{"formula": "oxygen interstitial near the heterointerface of an amorphous HfO₂ film on amorphous InGaZn₄O₇", "case": "on the a-InGaZn₄O₇ side, 0.5 Å from interface 1, bonds: 2 O at charge +2, 2 Hf and 1 Zn at charge -2, Fermi level at the valence band maximum of a-InGaZn₄O₇, chemical potential from O₂ molecules", "xc": "HSE06", "remark": "one site in one model; the defect moves or rebonds away from this site; not checked against measurements", "formation energy (charge 0) [eV]": 0.48, "formation energy (charge -1) [eV]": 2.67}